Calculations on USeAs (P4/nmm, no. 129) with r2SCAN yield a theoretical band gap of 0.00 eV. In experiments on it, the band gap is 0 eV (PbFCl type, metallic, no gap).
Calculations on AlZr3N (Cmcm, no. 63) with MACE-MPA-0 (machine-learned potential) yield a volume of 17.3 Å³ per atom.